[vdW-DF2] Ba2CuO3 [Immm], Y substituting for Ba, 1 in 10 (remark: doubtful: it includes the strain energy of another functional's geometry): substitution energy = -1.87 eV